crystal & space group & case & theory & formation energy per atom [eV/atom] & measured \\
\hline
FeCo2Ge3 & Pmma & - & r²SCAN & 0.0 & - \\
GaInZnO4 & #11 & - & HSE06+D3 & -1.8 & - \\
TiGeO4 & #113 & - & r2SCAN+rVV10 & -2.6 & - \\
NiCoMg & #63 & - & r²SCAN & -0.1 & - \\
VYO4 & #141 & - & r²SCAN & -3.3 & - \\
ScCu16Ba7O16 & #121 & - & r2SCANh & -1.5 & - \\
AlNaK2As2 & #72 & - & r2SCAN+rVV10 & -0.7 & - \\
Mg2TaN3 & Cmc21 & - & r2SCANh & -1.3 & - \\
Zn4Ir & #87 & - & r²SCAN & -0.2 & - \\
CdHg2S3 & #9 & - & r2SCAN+rVV10 & -0.4 & - \\
AlRu2Ge & #225 & - & r²SCAN & -0.5 & - \\
HfCuTlSe3 & #63 & - & r²SCAN & -1.0 & - \\
Fe2Y5Te2 & #63 & spin-paired calculation & r²SCAN & -0.5 & - \\
ErAgSb2 & P4/nmm & - & r2SCAN+rVV10 & -0.7 & - \\
Li2SiO3 & Cmc21 & - & r²SCAN & -2.7 & formation enthalpy = -1648.1 kJ/mol (298 K) \\
NiSb2O4 & P42/mbc & - & HSE & -1.4 & - \\